Computed values

Formula, Symmetry, System, Theory, Remark, Longitudinal speed of sound in a polycrystal [km/s], Transverse speed of sound in a polycrystal [km/s], Elastic Debye temperature [K], measured
LaIn3, "Pm-3m, cubic", -, DFT (PBEsol), -, 3.676, 2.081, 233.0, "Debye temperature 170 K (AuCu3 type, calorimetric, specific heat)"
L21 ZrCu2Al, -, -, MACE-MPA-0 (machine-learned potential), -, 5.640, 2.964, 398.2, -
full-Heusler Co2ZrGa, -, -, MACE-MPA-0 (machine-learned potential), -, 5.757, 3.007, 417.0, -
vacancy-ordered double perovskite cesium hexachlorotungstate(IV), -, -, PET-OMAD-S (machine-learned potential), -, 2.254, 1.306, 140.9, -
Co3RhAl4, Im-3m, on the lattice of Ru3RhAl4, PET-OMat-S (machine-learned potential), -, 5.705, 3.201, 445.1, -
NiSe, F-43m, on the lattice of CuSe, PET-OMat-S (machine-learned potential), -, 3.334, 1.300, 159.7, -
MnRh, Pm-3m, -, PET-OMat-S (machine-learned potential), -, 5.238, 3.007, 413.5, -
LiRhIn2, "Fm-3m, cubic", -, PET-OMat-S (machine-learned potential), -, 3.963, 1.960, 252.9, -
rock-salt cobalt monoxide, "Fm-3m, cubic", -, rigid-ion Morse (force field), not the ground state, 6.618, 3.808, 593.5, "longitudinal speed of sound 6.612 km/s (rock salt, single crystal, 300 K, Hill average from single-crystal constants, resonance), transverse speed of sound 3.297 km/s (rock salt, single crystal, 295 K, Hill average from single-crystal constants, ultrasonic pulse), Debye temperature 517 K (298 K, from elastic constants)"
CuAu-ordered Ga0.5Al0.5N, "P-4m2, tetragonal", -, DFT (PBE), -, 8.445, 4.882, 721.1, -
IrCuAl, F-43m, -, PET-OMat-S (machine-learned potential), -, 4.003, 0.556, 76.32, -
NiCu3, "Pm-3m, cubic", -, PET-OMAD-S (machine-learned potential), -, 5.078, 2.474, 371.9, -